First-principles data

According to DFT-r2SCAN, Li2BaCrO4 [I-42m, No. 121] (lattice fixed to that of Li2SrCrO4) has a second-order elastic constant C44 of 12.45 GPa, a maximum site-projected spin moment of 1.587 μ_B, a Poisson's ratio from the Hill-averaged bulk and shear moduli of 0.396, a longitudinal acoustic velocity (polycrystalline average) of 6.006 km s⁻¹, an isotropic aggregate VS of 2.497 km s⁻¹ and a θD^el of 370.3 K.
According to SevenNet-0 (machine-learned potential), Sc2YAlO6 [R-3, No. 148] has a second-order elastic constant C44 of 55.71 GPa, a Poisson's ratio from the Hill-averaged bulk and shear moduli of 0.276, a longitudinal acoustic velocity (polycrystalline average) of 7.692 km s⁻¹, an isotropic aggregate VS of 4.279 km s⁻¹ and a θD^el of 618.1 K.